- monoclinic CaBiO2Cl (P2_1/m): HSE06 hybrid DFT net magnetic moment 0.00 μB per atom
- HfTiCl4 (Cm): r2SCAN+D4 formation energy -1.85 eV per atom
- trigonal Sn2As (P-3m1): r2SCAN+rVV10 volume 25.4 Å³ per atom
- NaAuF4 (I4/mcm), gap: HSE06, wavelength: 589, thickness: 500: an independent-particle absorption spectrum (r2SCAN, shifted to HSE06's gap) calculated height of the onset of absorption above the band gap 0.36 eV, refractive index at 589 nm 1.65, birefringence at 589 nm 0.118
- trigonal antimony selenoiodide (P3m1): r2SCAN+rVV10 hole mass in the heaviest direction 0.95 mₑ, holes' distance to the next band at their edge 1.07 eV, electrons' least distance to the next band, among the states near their edge 0.52 eV, holes' least distance to the next band, among the states near their edge 0.93 eV, mean mass of the heavier carrier 0.99 mₑ
- Na2MgSiS4 (Pc): GGA-PBEsol largest longitudinal piezoelectric stress coefficient 0.65 C/m², largest coupling of a longitudinal thickness vibration 14.2 %, largest coupling of a shear thickness vibration 32.0 %, largest transverse coefficient e31,f of a clamped film 0.95 C/m², largest harvesting figure e31,f²/ε 12.0 GPa
- hexagonal Hg3SbS4Cl (P6_3mc): r2SCAN+rVV10 formation energy -0.37 eV per atom
- Pb2BrF3 (C2/m): r2SCAN meta-GGA formation energy -2.20 eV per atom
- orthorhombic In3ICl2 (Cmcm): r2SCAN+rVV10 net magnetic moment 0.00 μB per atom
- monoclinic MgTi5N6 (C2/m): r2SCAN meta-GGA width of the hyperbolic range of photon energy 0.00 eV, chroma C* 44, lightness L* 66, redness a* 29, yellowness b* 34, least plasma energy over polarisations 4.22 eV
- Y2CBr2 (R-3m): derived from a calculation of effective masses (r2SCAN on HSE06+D3's structure, without spin-orbit coupling) mean electron mass within the layers in r2SCAN 0.38 mₑ
- SmRhP (I41md): PBEsol, Reuss's bound at 300 K Reuss bulk modulus at 300 K by PBEsol 135 GPa
- InSn2Br5 (I4/mcm): r2SCAN+rVV10 volume 30.4 Å³ per atom
- Ag3GaTe2I2 (P-4m2): r2SCAN+rVV10 volume 32.2 Å³ per atom
- monoclinic NbO2(OCN) (P2_1/m): r2SCAN+rVV10 lowest optical vibration -16 cm⁻¹, highest vibration at Γ, with the longitudinal shift 2358 cm⁻¹
- Na2ZrS3 (C2/m), temperature: 300, bands: hse06, carriers: holes, doping: 19: AMSET (r2SCAN's bands fitted to HSE06's, with spin-orbit coupling) mobility of holes at 300 K by AMSET 13 cm²/(V s), mobility of holes at 300 K by AMSET along the second-best axis 16 cm²/(V s), share of polar phonons in the pure crystal's scattering of holes at 300 K 96 %, rate at which polar phonons scatter holes in the pure crystal at 300 K 128.8 per ps, mobility with 10¹⁹ holes per cm³ at 300 K by AMSET 17 cm²/(V s), conductivity with 10¹⁹ holes per cm³ at 300 K by AMSET 28 S/cm